BaThP2O8 (space group C2/c) by r2SCAN shifted to the HSE06 gap -> long-wavelength limit of the optical refractive index n_∞ 1.73, ε_inf 3.00, n at 589 nm 1.75, double refraction at long wavelengths 0.028, birefringence value (Δn) at λ = 589 nm 0.030, Abbe no. 73
monoclinic celsian Al2BaSi2O8 by r2SCAN shifted to the HSE06 gap -> long-wavelength limit of the optical refractive index n_∞ 1.58, ε_inf 2.48, n at 589 nm 1.59, double refraction at long wavelengths 0.014, birefringence value (Δn) at λ = 589 nm 0.014, Abbe no. 73; vs expt.: refractive index = 1.59 (celsian, at 589 nm, single value for birefringent crystal), size of the birefringence = 0.01 (celsian, at 589 nm)
C5H7BClNO2 (space group Pc) by r2SCAN+rVV10 shifted to the HSE06 gap -> long-wavelength limit of the optical refractive index n_∞ 1.72, ε_inf 2.95, n at 589 nm 1.75, double refraction at long wavelengths 0.153, birefringence value (Δn) at λ = 589 nm 0.166, Abbe no. 27
HfBaBr6 (space group C2/m) by r2SCAN+rVV10 shifted to the HSE06 gap -> long-wavelength limit of the optical refractive index n_∞ 1.95, ε_inf 3.82, n at 589 nm 2.02, double refraction at long wavelengths 0.049, birefringence value (Δn) at λ = 589 nm 0.056, Abbe no. 20
MnY4OS6 (space group P6_3mc) by r2SCAN shifted to the HSE06 gap -> long-wavelength limit of the optical refractive index n_∞ 2.50, ε_inf 6.23, n at 589 nm 2.62, double refraction at long wavelengths 0.051, birefringence value (Δn) at λ = 589 nm 0.068, Abbe no. 16
MnLaTl2Br8 (space group P-1) by r2SCAN+U+rVV10 shifted to the HSE06 gap -> long-wavelength limit of the optical refractive index n_∞ 2.36, ε_inf 5.59, n at 589 nm 1.97, double refraction at long wavelengths 0.469, birefringence value (Δn) at λ = 589 nm 0.131, lowest photon energy with direct absorption coefficient α_dir ≥ 1 μm⁻¹ 0.99 eV
Fe5CaO7 (space group P2_1/m) by r2SCAN+U shifted to the HSE06 gap -> long-wavelength limit of the optical refractive index n_∞ 2.31, ε_inf 5.33, n at 589 nm 2.12, double refraction at long wavelengths 0.161, birefringence value (Δn) at λ = 589 nm 0.881, lowest photon energy with direct absorption coefficient α_dir ≥ 1 μm⁻¹ 1.44 eV
Ga2Se3O9 (space group P6_3/m) by r2SCAN shifted to the HSE06 gap -> long-wavelength limit of the optical refractive index n_∞ 1.70, ε_inf 2.88, n at 589 nm 1.72, double refraction at long wavelengths 0.090, birefringence value (Δn) at λ = 589 nm 0.096, Abbe no. 39
Ni3OF5 (space group P21) by r2SCAN+U shifted to the HSE06 gap -> long-wavelength limit of the optical refractive index n_∞ 1.68, ε_inf 2.81, n at 589 nm 1.73, double refraction at long wavelengths 0.051, birefringence value (Δn) at λ = 589 nm 0.061, Abbe no. 15
Fr2RbScI6 (space group Fm-3m) by r2SCAN+rVV10 shifted to the HSE06 gap -> long-wavelength limit of the optical refractive index n_∞ 1.87, ε_inf 3.48, n at 589 nm 1.93, Abbe no. 17, lowest photon energy with direct absorption coefficient α_dir ≥ 1 μm⁻¹ 3.85 eV, computed offset of the absorption onset above the band gap 0.25 eV
NdKP4O12 (space group C2/c) by r2SCAN shifted to the HSE06 gap -> long-wavelength limit of the optical refractive index n_∞ 1.60, ε_inf 2.56, n at 589 nm 1.61, double refraction at long wavelengths 0.028, birefringence value (Δn) at λ = 589 nm 0.029, Abbe no. 78; vs expt.: NdKP4O12 (monoclinic, P21): refractive index = 1.6
K7TaS6O24 (space group R-3) by r2SCAN shifted to the HSE06 gap -> long-wavelength limit of the optical refractive index n_∞ 1.56, ε_inf 2.43, n at 589 nm 1.57, double refraction at long wavelengths 0.001, birefringence value (Δn) at λ = 589 nm 0.002, Abbe no. 49
YLa2Cs3O6 (space group C2/m) by r2SCAN shifted to the HSE06 gap -> long-wavelength limit of the optical refractive index n_∞ 1.91, ε_inf 3.65, n at 589 nm 1.95, double refraction at long wavelengths 0.057, birefringence value (Δn) at λ = 589 nm 0.060, Abbe no. 36
ReCoO4 (space group Cmmm) by r2SCAN+U shifted to the HSE06 gap -> long-wavelength limit of the optical refractive index n_∞ 2.71, ε_inf 7.33, n at 589 nm 3.09, double refraction at long wavelengths 0.747, birefringence value (Δn) at λ = 589 nm 0.999, lowest photon energy with direct absorption coefficient α_dir ≥ 1 μm⁻¹ 2.29 eV
TlYS2O8 (space group C2/m) by r2SCAN shifted to the HSE06 gap with spin–orbit coupling -> long-wavelength limit of the optical refractive index n_∞ 1.64, ε_inf 2.67, n at 589 nm 1.65, double refraction at long wavelengths 0.024, birefringence value (Δn) at λ = 589 nm 0.025, Abbe no. 50
Ru2O2F3 (space group C2/c) by r2SCAN shifted to the HSE06 gap -> long-wavelength limit of the optical refractive index n_∞ 3.80, ε_inf 14.4, n at 589 nm 2.88, double refraction at long wavelengths 1.099, birefringence value (Δn) at λ = 589 nm 0.314, lowest photon energy with direct absorption coefficient α_dir ≥ 1 μm⁻¹ 1.18 eV